## amorphous InGaZnO₄, O atom (bonded to 2 In and 1 Ga; 2.96 Å from the defect) at an O vacancy (charge 0; the missing O was bonded to 2 Ga and 1 Zn; nearest metals Ga at 1.4 Å, Ga at 1.5 Å, Zn at 2.8 Å, In at 2.9 Å and In at 3.4 Å)
r2SCAN results
remark: such values missed their lab check; a learned potential made the glass; includes a lasting rearrangement of the glass
¹⁷O NMR quadrupolar coupling parameter C_Q: 5.39 MHz
quadrupole asymmetry parameter η: 0.37